First-principles data

FeHf5Sb2 in I4/mcm, (100) surface | r2SCAN meta-GGA | work function φ 4.13 eV
Sr3InAs3 in Cmce | HSE06 hybrid DFT | calculated E_g^dir 1.20 eV | calculated band-gap energy (incl. SOC) 1.12 eV
PrPa2O6 in Immm | HSE06 hybrid DFT (remark: 4f levels left out) | calculated energy gap 0.00 eV
MgN4Ta2 in Cmcm, O interstitial | r2SCAN meta-GGA | E_bind (single O interstitial) -0.37 eV | relaxation volume Ω_rel of an interstitial oxygen atom 13.3 Å^3 | net cell magnetic moment change ΔM for one added O atom 0.00 μB
ThB12 in Fm-3m | DFT (PBEsol) | formation enthalpy -0.27 eV/atom
B6Nb2Ti3 in Cmmm, H interstitial | r2SCAN meta-GGA | E_bind (single H interstitial) 0.13 eV | relaxation volume Ω_rel of an interstitial hydrogen atom 1.6 Å^3 | net cell magnetic moment change ΔM for one added H atom 0.00 μB
Ag2PtSe in Cmcm, (010) surface | RPBE | surface energy σ 0.12 J m⁻²
Bi2S5Sr2 in P-3m1 | HSE06+D3 | calculated E_g^dir 1.69 eV | calculated band-gap energy (incl. SOC) 1.03 eV | density ρ 5.47 g cm⁻³ | energy relative to the most stable decomposition products 64 meV/atom